Task: estimate the B3LYP-D4/C-PCM result for the second transition state in the aqueous cleavage of the Ti-N bond of TiF3-NHTi(OH)3 (a cluster model of the oxidised surface of a nitride of Ti) by HF with H3O⁺ (3 further explicit waters, etchant at 1 mol/L, its parts already together, a path on which the metal first binds the new group; at this point: H transfer).
Answer: titanium–nitrogen separation along the bond to the leaving group 2.200 Å and modulus of the imaginary frequency ω$_i$ 126 cm⁻¹

Task: estimate the B3LYP-D4/C-PCM result for transition state 2 for Ti-N bond breaking by aqueous HF in the oxidized Ti-nitride surface model cluster TiF$_3$-NHTi(OH)$_3$ (3 further explicit waters, etchant at 1 mol/L, a path on which the metal first binds the new group; at this point: Ti-N breaks).
Answer: titanium–nitrogen separation along the bond to the leaving group 3.101 Å and modulus of the imaginary frequency ω$_i$ 84 cm⁻¹